Computed values

## trigonal Rb$_{2}$InScS$_{4}$ [P-3m1, trigonal]
GGA-PBEsol results
static k value: 13.6

## BaB2ZrO6 [R-3]
GGA-PBEsol results
static k value: 14.7
measured: BaB2ZrO6 (phase not stated): static permittivity = 7 (ceramic, commercial LTCC product)

## rhombohedral KIrS$_{2}$ [R-3m, rhombohedral]
r²SCAN+D3(BJ)-ATM results
static k value: 9.5

## monoclinic ordered Mg$_{0.25}$Zn$_{0.75}$Te [Pm, monoclinic]
r²SCAN results
static k value: 9.6

## K2CdSnS4 [I-4]
r²SCAN+D3(BJ)-ATM results
static k value: 10.7

## trigonal Be$_{6}$S$_{5}$O [P31m, trigonal], -0.8% equibiaxial strain in (0001)
r²SCAN results
static k value: 7.6

## monoclinic Ca$_{2}$PdPtH$_{8}$ [C2/m, monoclinic]
r²SCAN results
static k value: 15.0

## rhombohedral ordered Mg$_{1.5}$Zn$_{0.5}$GeO$_{4}$ [R-3m, rhombohedral]
r²SCAN results
static k value: 9.1

## tetragonal Rb$_{2}$ZnGeSe$_{4}$ [I-42m, tetragonal], -2% equibiaxial strain in (100)
r²SCAN results
static k value: 7.9

## rhombohedral ordered Mg$_{0.25}$Cd$_{0.75}$Se$_{0.25}$S$_{0.75}$ [R3m, rhombohedral]
GGA-PBEsol results
static k value: 9.1

## monoclinic Sr$_{3}$P$_{2}$ [C2/m, monoclinic]
GGA-PBEsol results
static k value: 16.2

## Mg6ZnO7 [Immm]
GGA-PBEsol results
static k value: 11.5

## rhombohedral CdCN$_{2}$ [R-3m, rhombohedral], -0.5% equibiaxial strain in (0001)
r²SCAN+D3(BJ)-ATM results
static k value: 10.6

## Na2Li2SSe [P4mm]
GGA-PBEsol results
static k value: 9.6

## cubic ScPdAs [F-43m, cubic]
GGA-PBEsol results
remark: doubtful
static k value: 21.7

## triclinic Sr$_{2}$TlInBr$_{5}$Cl [P1, triclinic]
GGA-PBEsol results
static k value: 10.4